Cl1 Cu1 La1 N1 (R3m), external pressure of 6 GPa; MS2; theoretical min. direct gap: 2.385 eV
ordered Sn0.5Ge0.5O2 (Cmmm), -3% equibiaxial strain in (010); HSE; theoretical min. direct gap: 3.210 eV
Li1 Na1 Nb2 O6 (R3), external pressure of 6 GPa; GGA-PBE; theoretical min. direct gap: 3.281 eV
B2NP (R3m), +2% biaxial strain in the (0001) plane; GFN1-xTB (tight binding); theoretical min. direct gap: 0.974 eV
barium antimonate (P-31m), -3.6% equibiaxial strain in (11-20), other strain components zero; HSE06@PBE; theoretical min. direct gap: 5.158 eV
ordered Cd0.5Zn0.5Cl2, two-dimensional (2D) nanosheet; LDA+U; theoretical min. direct gap: 4.088 eV
HfTiZr2O8 (Immm); GGA-PBE; theoretical min. direct gap: 2.597 eV
Ba1 Hf1 Mg1 O6 Zr1 (I-4); HSE; theoretical min. direct gap: 5.402 eV
La1 N3 Sc2 (P-3m1); PBE0 (remark: doubtful: the step to a band edge, which was taken from another method's bands, may not hold here); theoretical min. direct gap: 1.928 eV
Ca1 O6 Sr1 Zr2 (P4/mmm); PBE+rVV10L; theoretical min. direct gap: 3.430 eV
4H-SiC (P63mc), +2.4% biaxial strain in the (0001) plane; PBE0@PBE; theoretical min. direct gap: 4.965 eV [lab value: unstrained SiC (cubic, F-43m): smallest direct gap = 6.0 eV (300 K)]
boron antimonide (P63mc); GW (G0W0@PBE); theoretical min. direct gap: 1.761 eV
ordered Cd0.5Zn0.5S (P3m1), -4.5% equibiaxial strain in (0001), other strain components zero; LDA; theoretical min. direct gap: 1.240 eV
Bi1 K1 O6 Ti2 (Amm2), lattice fixed to that of KBiHf2O6; GGA-PBEsol; theoretical min. direct gap: 2.842 eV [lab value: unstrained K0.5Bi0.5TiO3 (alloy, P4mm): optical gap = 3.01 eV (ceramic, direct, (αhν)^2 plot, UV-visible Tauc plot)]
C6 Ge1 Si5 (P3m1); LDA; theoretical min. direct gap: 3.059 eV
Al3 Ga3 N8 Y2 (Pm); revPBE; theoretical min. direct gap: 2.640 eV
Al2 In1 N4 Y1 (P3m1); HSE; theoretical min. direct gap: 2.470 eV
ScYO3 (Cm); HSE03; theoretical min. direct gap: 5.266 eV
zinc-blende cadmium selenide, -1.5% equibiaxial strain in (111); GW (G0W0@PBE); theoretical min. direct gap: 1.254 eV [lab value: unstrained CdSe (sphalerite, F-43m): band gap = 1.7 eV (300 K, direct)]
AlBN2 (P-6m2); HSE; theoretical min. direct gap: 4.326 eV
Cd1 Mg1 S4 Zn2 (P3m1), +0.75% uniaxial strain parallel to [11-20]; PBE+D3(BJ)+U; theoretical min. direct gap: 1.878 eV
strontium magnesium tungstate (Fm-3m), +1.2% equibiaxial strain in (001); HSE06@PBE; theoretical min. direct gap: 4.658 eV [lab value: unstrained Sr2MgWO6 (I4/m): optical gap = 3.6 eV (onset of absorption, approximate)]
K5 Na1 S3 (P-62m); GGA-PBE; theoretical min. direct gap: 1.416 eV
orthorhombic niobium oxyphosphate; GGA-PBEsol; theoretical min. direct gap: 2.376 eV